Computed values

RPBE//rev-vdW-DF2 predicts that atomic Si adsorbed on Si-terminated C54-TiSi2(111) precovered with 8.8 Si per nm² (1.36 nm² cell) (remark: the same calculation in rev-vdW-DF2 missed its lab check on clean surfaces) has a formation energy relative to SiH4(g) and H2(g) of 0.62 eV.

r²SCAN+rVV10 predicts that polar orthorhombic (Pca21) Hf0.5Zr0.5O2 with La on 6.25% of the cation sites and compensating vacancies on 1.56% of the O sites ((111) film at +2% biaxial strain, one quasi-random Hf15Zr15La2O63 cell, single domain, axis 1 the long one and 3 along the polarization as counted from fluorite) (remark: not checked against measurements) has a stiffness coefficient C44 of 76 GPa, a stiffness coefficient C55 of 61 GPa and a stiffness coefficient C66 of 96 GPa.

r²SCAN+rVV10 predicts that Sn-doped antipolar orthorhombic Pbca HfO2 with 6.25% of the cation sites occupied by Sn (stress-free, one quasi-random Hf30Sn2O64 cell) has a Bader charge of Sn (average) of 2.61 e, a Bader charge of Hf (average) of 2.73 e and a Bader charge of O (average) of -1.36 e.

r²SCAN predicts that the C interstitial (C_{i}) in c-BN (charge +1, 1 unpaired electron) has a shortest C–N interatomic distance of 1.23 angstrom, a radial force constant of the shortest C–N pair of 71.6 eV/Å², a C–B interatomic distance (2 closest B neighbours) of 1.51 angstrom and a C–B stretching force constant for the 2 nearest B neighbors of 19.1 eV/Å².

rev-vdW-DF2//r²SCAN+rVV10 predicts that the reaction O(surface) + Cl2(g) → 2 Cl(surface) + 1/2 O2(g) on chlorine-modified amorphous Al2O3 (bare starting surface, 0.9 substitutions/nm², each replacing one O with 2 Cl) (1.11 nm² cell) (remark: not checked against measurements; a rebuilt layer, which a real surface needn't reach; one patch of a glass that a learned potential made) has a coverage-averaged reaction energy, 0 → this coverage of -1.37 eV.

r²SCAN predicts that Al substituting for Ni at the Σ3 (111)[1-10] symmetric tilt grain boundary in CsCl-type NiAl (1.76 solute atoms per nm²) (remark: not checked against measurements) has a most-stable-site segregation energy, bulk NiAl same-site reference, negative when bound of -0.70 eV.

r²SCAN-D4//PBE0-D3(BJ) predicts that the gas-phase reaction ZrCl2(NH2)2 → ZrCl(NH2)2 + Cl (remark: not checked against measurements) has a bond dissociation enthalpy (BDE) at 298 K of 495.0 kJ mol⁻¹.

HSE06 on r²SCAN geometries predicts that an In atom (bonded to 6 O; 3.98 Å from the defect) at an O vacancy holding two H (charge 0; as two H on metals; the missing O was bonded to 3 In and 1 Zn; nearest metals In at 2.1 Å, In at 2.3 Å, Zn at 2.3 Å, In at 2.4 Å and Zn at 2.9 Å) in glassy InGaZnO4 (remark: such values missed their lab check, which had only other elements; a learned potential made the glass; includes a lasting rearrangement of the glass) has a ¹¹⁵In quadrupole coupling C_Q (eQV_zz/h) of -126 MHz.